Computed values

## GaN:Mg (P63mc, [Mg] = 2.7×10²¹ cm⁻³, 6.25% of Ga sites), neutral impurities periodically arranged on sites of 3m symmetry, cell dimensions from r2SCAN for the undoped crystal
DFT-r2SCAN results
remark: not checked against measurements
average Mg nearest-neighbor distance: 2.018 angstrom
minimum nearest-neighbour distance of Mg: 2.017 angstrom
largest distance from Mg to a nearest neighbor: 2.022 angstrom
magnitude of the Mg off-centring from the lattice site: 0.02 angstrom
⟨d_NN⟩ of the replaced atom in the pure host: 1.948 angstrom

## V_O near the a-ZrO2/a-Al2O3 interface, at a depth of 5.7 Å in amorphous ZrO2 from interface 1, 3-fold coordinated by Zr
HISS results
remark: one site in one model; shallow levels aren't counted; a lower structure may be missing
equilibrium trap charge state with E_F at E_v of a-ZrO2: 2 e
defect charge state with the Fermi level at the conduction band edge of amorphous ZrO2: 0.00 e

## low-density amorphous structure of InGaZnO4 at 4.75 grams per cubic centimetre, In atom (bonded to 5 O at 2.03 to 2.23 Å), melt-quench model no. 2, without defects
LAK on r2SCAN geometries results
remark: such values missed their lab check, which had only other elements; a learned potential made the glass
¹¹⁵In quadrupole coupling C_Q (eQV_zz/h): 403 MHz

## unsupported 5-cation-layer ZrO2 (111) slab cleaved from the monoclinic P21/c phase, double-sided H2O adsorption, 5 per side per 49 Å² cell
LDA on r2SCAN+rVV10 geometries results
remark: not checked against measurements; some molecules are loosely bound and turn easily; sensitive to the arrangement of H
unsigned vacuum potential jump ΔV_vac between opposite faces: 0.01 eV

## α-cristobalite SiO2(101) with 4.9 single silanols per nm², N atom (in C4H12N2Si; bonded to 2 C and Si; accepting an H bond from O) of the adsorbed product of the step O-SiH(NMe2)2* + H → O-Si(NMe2)2* + H2 (earlier: SiH(NMe2)3 binds at O-H and loses NMe2 as HNMe2), coverage 0.61 per nm²
r2SCAN ΔSCF on r2SCAN+rVV10 geometries results
remark: its lab check passed, but had no case like this; the product may have lower forms
N 1s core-electron binding energy (CEBE) from the adsorbate-free substrate's vacuum level on a scale anchored to one measured line: 404.41 eV

## WSi2 (tungsten silicide) (I4/mmm, #139), isolated 0.78 nm thick (001) slab, 6 atomic planes, both surfaces ending in Si 1.29 Å above the adjacent W plane as cut
DFT-r2SCAN results
remark: this method missed its lab check on elements' work functions
electron work function: 4.63 eV

## Ti(OiPr)4 adsorbed on bare monoclinic HfO2(-111), molecular adsorbate, areal density 0.57 nm⁻²
ωB97M-V//r2SCAN+rVV10 results
remark: not checked against measurements
adsorption energy, negative when adsorption is favourable: -4.09 eV

## amorphous Si2N2O with 1.7 NH2, 3.4 OH and 3.4 NH per nm², reaction O-H* + SiCl4 → O-SiCl3* + HCl, 1.18 nm² cell
rev-vdW-DF2//r2SCAN+rVV10 results
remark: r2SCAN+rVV10 missed its lab check on barriers; its edge-sharing tetrahedra may be unusually reactive; one patch of a glass that a learned potential made; the slab has a lower form
surface reaction barrier starting from the adsorbed state: 0.52 eV
apparent activation energy relative to the separated reactants: 0.14 eV

## Ir (iridium) (Fm-3m, #225), S_{i}, most favorable position, S 6-fold coordinated by Ir
DFT-r2SCAN results
minimum S-Ir distance: 2.17 angstrom
S offset from the nearest ideal Ir position: 1.93 angstrom

## 4H-carborundum, (O_{C}–V_{Si}) defect complex, 4H polytype, charge -1, spin 1/2, on the hexagonal site of C and the quasi-cubic site of Si, about C1 symmetry, nucleus: C with 3 Si at 1.83 to 1.84 Å, with the most spin
PBEsol on HSE06 geometries results
isotropic HFCC for ¹³C: 85.2 MHz
¹³C anisotropic hyperfine parameter b (A∥ = a + 2b): 45.5 MHz
N↑ − N↓ in the atom's Voronoi cell: 0.528 electrons

## bare Co(0001), reaction [C4H9S]* + MoO2Cl2 → Cl* + [C4H9S]MoO2Cl* at a full inhibitor layer of butanethiol (bound by BuSH → C4H9S* + ½ H2; 6.1 per nm²), less one molecule per cell,, 1.47 nm² cell
rev-vdW-DF2//r2SCAN+rVV10 results
remark: not checked against measurements
reaction energy from the separated reactants to the adsorbed products: -1.32 eV
reaction energy including product desorption, relative to the separated reactants: 0.96 eV

## gas-phase dissociative electron attachment e⁻ + Ta(OMe)3 → Ta(OMe)2⁻ + OCH3
r2SCAN-D4//ωB97X-D3(BJ) results
remark: not checked against measurements; a ground state's spin is unsure
E_th (thermochemical, 0 K): 4.38 eV

## gaseous ZnCl2(CO), name: carbonyldichlorozinc
binary-encounter-Bethe (BEB) theory on Hartree-Fock orbitals with an ωB97M-V threshold results
remark: not checked against measurements
total EI cross section (100 eV): 11.1 Å²
total EI cross section (200 eV): 9.13 Å²
total EI cross section (500 eV): 5.68 Å²
total EI cross section (1000 eV): 3.56 Å²

## clean TiN(100), WF6 adsorbed on a full inhibitor layer of acetylacetone (enol) (bound by Hacac → C5H7O2* + ½ H2; 3.4 per nm²), less one molecule per cell,, supercell area of 1.78 nm²
rev-vdW-DF2//r2SCAN+rVV10 results
remark: not checked against measurements; it binds more strongly between the inhibitors; its electronic state is in doubt; the adsorbed precursor is ionized, so this holds only at about one per cell
molecular adsorption energy (negative if bound): -1.01 eV

## thermally driven ALD of NiSi2 on (111)-oriented, Si-terminated NiSi2 with the pulse sequence Ni(CH2CHCH2)Cp → Si2H6, doses: 10 Pa for 2 s then 100 Pa for 10 s, with 5 s purges
a mean-field microkinetic model on rev-vdW-DF2 (worse than guessing on published processes) results
remark: this model missed its lab check; growth from the precursor alone may be false; the model has no sink for the precursor's carbon, so any that stays limits growth; self-limited growth
net areal density of Ni atoms added per cycle at 200 °C: 6.1 atoms/nm²
net areal density of Si atoms added per cycle at 200 °C: 12 atoms/nm²
net areal density of Ni atoms added per cycle at 300 °C: 7.4 atoms/nm²
net areal density of Si atoms added per cycle at 300 °C: 15 atoms/nm²
net areal density of Ni atoms added per cycle at 400 °C: 8.1 atoms/nm²
net areal density of Si atoms added per cycle at 400 °C: 16 atoms/nm²

## clean Si(001)-2×1, reaction GeH4(g) → GeH3* + H* (dissociative adsorption) at the two atoms of one dimer (bare Si and bare Si), 2.36 nm² cell
rev-vdW-DF2//r2SCAN+rVV10 results
remark: r2SCAN+rVV10 missed its lab check on barriers
barrier height referenced to the adsorbed state: 0.34 eV
TS energy vs. separated reactants: -0.06 eV
reverse activation barrier E_a(rev): 2.08 eV

## V_O near the a-Al2O3/a-InGa3Zn2O8 interface, 0.4 Å into the amorphous Al2O3 from interface 2, at a site bonded to 2 Al + 1 Ga + 1 In, Fermi level at the VBM of amorphous InGa3Zn2O8, against O2 molecules
DFT-r2SCAN results
remark: one site in one model; includes a wider rearrangement of the stack; not converged with the cell's size; a lower structure may be missing; not checked against measurements
defect formation energy E_f for q = +2: 0.50 eV

## gaseous triazole, name: 1,2,4-triazole
B2GP-PLYP-D3(BJ)//ωB97X-D3(BJ) results
vertical ionisation energy (VIE): 10.41 eV
adiabatic ionization energy: 9.96 eV

## wurtzite Ga0.75Sc0.25N alloyed with B at 4.17% of the cation sites, stress-free, single Ga34Sc12B2N48 special quasirandom structure, collective polarization reversal through the hexagonal-BN-like intermediate
HSE06 on r2SCAN+rVV10 geometries results
computed energy gap (at the transition state): 2.81 eV

## amorphous In-Zn oxide (In:Zn = 1:3), O atom (bonded to 3 In and 1 Zn; to 3 In and 2 Zn without the defect; 2.98 Å from the defect) at interstitial H (charge -1; as H on metal; nearest metals Zn at 1.7 Å, Zn at 1.7 Å, Zn at 2.9 Å, In at 2.9 Å and Zn at 3.1 Å)
LAK on r2SCAN geometries results
remark: such values missed their lab check; a learned potential made the glass; usually not the lowest form at this charge
¹⁷O QCC (C_Q): 1.44 MHz

## bixbyite indium sesquioxide (Ia-3, #206), (F_{i}–H_{i}) defect complex, charge +1, spin 1/2, about C1 symmetry, nucleus: In with 5 O at 2.10 to 2.21 Å and 1 F at 2.14 Å, 4.38 Å from the atom with the most spin
DFT-HSE06 results
remark: the defect's images may have set the spin's place; the isotropic part lacks core polarization
principal ¹¹⁵In hyperfine coupling constant of smallest magnitude: -134 MHz
¹¹⁵In A-tensor principal component (middle in magnitude): -148 MHz
principal ¹¹⁵In hyperfine coupling constant of largest magnitude: -150 MHz

## monoclinic (P21/c) HfO2 with Mo on 12.5% of the cation sites and compensating vacancies on 6.25% of the cation sites, stress-free, one quasi-random Hf26Mo4O64 cell
DFT (LDA) results
remark: not checked against measurements
relative energy (polar Pca2_1 phase = 0): -50.9 meV per formula unit

## Ru(0001) surface with a monolayer of hydrogen adsorbed at fcc hollow sites, O atom (in HO2; bonded to O, and to 2 Ru of the surface) of reacted O2 (turned into HO2 (with H from the slab, on Ru)), 0.99 nm⁻² coverage
PBEsol ΔSCF on r2SCAN+rVV10 geometries results
remark: not checked against measurements; other products may be lower
ΔBE(O 1s) vs. O bonded to 2 H in gas-phase H2O, after adding the work function Φ of the adsorbate-free surface: -3.35 eV

## clean CoSi2(111) with the surface stacking sequence Si/Co/Si, O atom (bonded to C, and to Si of the surface) of intact adsorbed Mo(CO)6, 0.91 nm⁻² coverage
PBEsol ΔSCF on r2SCAN+rVV10 geometries results
remark: its lab check passed, but had no case like this; at best metastable, as a reacted form is lower
E_B(O 1s) (E_F = 0, calibrated to one experimental line): 532.11 eV